First-principles data

MgBeCd$_{4}$Se$_{2}$Te$_{4}$ (C2, monoclinic) by OFR2 → volume per atom 29 A^3/atom
MgAl5 (P-62m) by PBEsol → volume per atom 17 A^3/atom
SnWMoS$_{6}$ (Cm, monoclinic), -1% uniaxial strain along [010] by MACE-MPA-0+D3(BJ) (machine-learned potential) → volume per atom 19 A^3/atom
Al$_{2}$BAs$_{3}$ (P3m1, trigonal), +3% biaxial strain in the (0001) plane by MACE-MPA-0 (machine-learned potential) → volume per atom 21 A^3/atom